Computed values

cubic Ge (space group Fd$\bar{3}$m), tensile axis ∥ [110], all other σ$_{ij}$ = 0 / r2SCAN / deformation energy ΔE at 15% strain in tension: 153.2 meV atom⁻¹ / deformation energy ΔE at 17.5% strain in tension: 195.4 meV atom⁻¹ / deformation energy ΔE at 20% strain in tension: 238.7 meV atom⁻¹ / deformation energy ΔE at 22.5% strain in tension: 281.0 meV atom⁻¹ / deformation energy ΔE at 25% strain in tension: 322.4 meV atom⁻¹ / deformation energy ΔE at 27.5% strain in tension: 363.1 meV atom⁻¹